According to DFT-PBE, cubic double perovskite NbYBa₂O₆ has a unit-cell parameter a of 8.504 angstrom, a ρ of 5.967 g/cc and an average nearest-neighbour interatomic distance of 2.231 angstrom. Experimentally, it has a = 8.436 Å and a density of 6.11 g/cm³.